Calculated properties

r2SCAN+rVV10 predicts that a Mo(111)/WO3(001) junction (remark: this method failed a lab check: work of separation) has a work per unit area to separate the interface into two free surfaces of 2.00 J m-2.